Calculated properties

crystal	case	method	remark	e²qQ/h (⁹¹Zr) [MHz]	net unpaired spin inside the atomic Voronoi polyhedron [electrons]
monoclinic ZrO2	substitutional lanthanum on the zirconium site (LaZr), charge +1, spin 1, about C1 symmetry, nucleus: Zr with 7 O at 2.05 to 2.21 Å, 2.05 Å from the atom with the most spin	DD-PBE0 on HSE06 geometries	a lower, rearranged state exists	13.9	-0.026